{"formula": "orthorhombic ZrHfO", "sg": "Pmn2₁", "case": "(102) surface plane", "xc": "DFT-r2SCAN", "surface energy [J/m2]": 2.04}
{"formula": "monoclinic ZnCu₂SiTe₂S₂", "sg": "C2", "xc": "an optimally tuned hybrid (PBE-based)", "tuned share of exact exchange at short range [%]": 31.5, "spread of the Wannier function that it's tuned on [Å²]": 3.13}